With DD-PBE0 on HSE06 geometries, we obtain for an aluminum vacancy (V_Al) in corundum (Al2O3) (charge 0, spin 3/2, about C3 symmetry, nucleus: Al with 6 O at 1.76 to 2.08 Å, 1.94 Å from the atom with the most spin, mean of 3 alike) (remark: the ground state is unsure) an e²qQ/h of ²⁷Al of -5.98 MHz and a site spin magnetisation (Voronoi-cell integration) of -0.007 electrons. Calculations on a nitrogen-on-aluminum antisite defect (N_Al) in wurtzite AlN (charge -2, spin 1, about Cs symmetry, nucleus: Al with 4 N at 1.86 to 1.93 Å, 2.41 Å from the atom with the most spin, mean of 2 alike) with r2SCAN on HSE06 geometries yield an e²qQ/h of ²⁷Al of 8.27 MHz and a site spin magnetisation (Voronoi-cell integration) of 0.030 electrons. Calculations on an aluminum substitutional on zirconium (Al_Zr) in monoclinic ZrO2 in P21/c, monoclinic (charge +1, spin 1, about C1 symmetry, nucleus: Al with 6 O at 1.85 to 2.10 Å, part of the defect, 2.1 Å from the atom with the most spin) with DD-PBE0 on HSE06 geometries (remark: a lower, rearranged state exists) yield an e²qQ/h of ²⁷Al of 6.23 MHz and a site spin magnetisation (Voronoi-cell integration) of -0.010 electrons. Calculations on Al on Zn's site next to interstitial O in InGaZnO4 in P2/m (Ga and Zn ordered in rows, charge 0, spin 1/2, about C1 symmetry, nucleus: Al with 5 O at 1.79 to 1.87 Å, part of the defect, 1.79 Å from the atom with the most spin) with DD-PBE0 on HSE06 geometries (remark: this charge is never the stable one) yield an e²qQ/h of ²⁷Al of 9.79 MHz and a site spin magnetisation (Voronoi-cell integration) of -0.009 electrons.